First-principles data

crystal; symmetry; system; theory; remark; result
Ag3Cu7(110); Pmmm; 6.1 Å film; DFT (PBEsol); doubtful: the cells may differ in a second way, such as a distortion that only some of them made, so their differences needn't come from the stated change; surface energy per unit area 1.48 J/m^2
D022 TaAl3; -; substitutional zinc on the tantalum site (Zn_Ta), 1 in 9; r2SCAN-L; doubtful: it includes the strain energy of another functional's geometry; ΔE_sub 2.39 eV
Ca2O2Cl3(010); C2/m; 6.0 Å film; hybrid DFT (HSE06); -; WF 6.16 eV
BaSbAs2; C2/m; -; RPA@r2SCAN; -; enthalpy of formation -0.74 eV atom⁻¹
Ti6CN5; P-3m1; substitutional phosphorus on the nitrogen site (P_N) (site 3 of 3), 1 in 20; PET-MAD-S 1.6 (machine-learned potential); -; ΔE_sub 3.84 eV
Rb4Au2O; C2/m; neutral rubidium vacancy (V_Rb) (16-fold site), 35-atom cell; DFT (r2SCAN); -; largest atomic shift in the host crystal 2.070 Å
BaNiO2; Cmcm; substitutional gold on the nickel site (Au_Ni), 1 in 8; hybrid DFT (HSE06); -; "theoretical max. energy gap near E_F 1.281 eV; theoretical HOMO-LUMO energy gap ΔE_HL 1.091 eV; total spin moment m_s of the cell 1 μB; largest local spin magnetic moment μ_spin 0.356 μB"
YNi2Al2; I4/mmm; (100) surface, 5.9 Å film; DFT (r2SCAN); -; surface energy per unit area 1.64 J/m^2